Simulation summary

At the r2SCAN+rVV10 level, AlCd2LiS4 (#4) shows a volume of 22.2 Å³ per atom.
At the r2SCAN meta-GGA level, InZr3C2Sb(0001) (#160) shows a surface energy of 0.30 J/m².
According to r2SCAN meta-GGA, ZnAl3SnP5 (P1) has a density of 3.27 g/cm³, an energy above competing phases of 6 meV/atom and a cohesive energy of 3.79 eV/atom.
According to r2SCAN+rVV10, Sc2CsSe4 (#166) has a density of 4.10 g/cm³, an energy above competing phases of 108 meV/atom, a cohesive energy of 4.56 eV/atom and a states at Fermi level of 0.35 per eV per atom.
At the r2SCAN, harmonic level, TiSc3As4 (#166) shows a lowest optical phonon at Γ (negative if imaginary) by r2SCAN of 95 cm⁻¹, a highest phonon at Γ without the LO shift by r2SCAN of 285 cm⁻¹, a lowest phonon among the waves that double the cell (negative if imaginary) by r2SCAN of 51 cm⁻¹, a most imaginary phonon (negative, or 0 if there is none) by r2SCAN of 0 cm⁻¹, a top of the phonon spectrum by r2SCAN of 286 cm⁻¹ and a mean phonon frequency by r2SCAN of 189 cm⁻¹.
At the r2SCAN meta-GGA level, W31N48 (#162) shows a bulk modulus of 258 GPa.
At the r2SCAN meta-GGA level, the (100) surface of spinel MgGa2O4 (Fd-3m) (remark: may be polar) shows a surface energy of 2.09 J/m².
At the r2SCAN meta-GGA level, GaCoMn2 (#44) shows a shear modulus of 78 GPa and a Young's modulus of 190 GPa.
At the r2SCAN meta-GGA level, BiLaCaO2F4(103) (#107) shows a surface energy of 0.59 J/m².
At the r2SCAN+rVV10 level, ZnCd6Sb2Te4(10-6) (#5) shows a surface energy of 0.40 J/m².
According to r2SCAN+rVV10, Sn2Sc2SrSe(001) (#59) has a surface energy of 0.52 J/m².
According to BEEF-vdW, on RPBE's structures, AlGaTa3Ti4C6(001) (#10) (slab: large) has an adsorption energy of H by BEEF-vdW of -0.31 eV, an adsorption energy of N by BEEF-vdW of -1.35 eV and an adsorption energy of H less that of N by BEEF-vdW of 1.05 eV.
At the r2SCAN meta-GGA level, Pr3Pt3Sb4 (I-43d) shows a density of 9.97 g/cm³, an energy above competing phases of 39 meV/atom and a states at Fermi level of 0.70 per eV per atom.
According to r2SCAN+U, TcV3O6 (#146) has a bulk modulus of 207 GPa.
At the G0W0 from r2SCAN (with r2SCAN's spin-orbit coupling added) level, Zr3HfO8 (#121) shows a calculated least direct gap by G0W0 with spin-orbit coupling of 6.27 eV and a calculated excess of the least direct gap over the band gap by G0W0 with spin-orbit coupling of 0.05 eV.
According to r2SCAN meta-GGA, niobium digermanide (#66) has a formation energy of -0.24 eV per atom. Measurements on NbGe2 (P6222) find a formation enthalpy of -20.8 kcal/mol (298 K).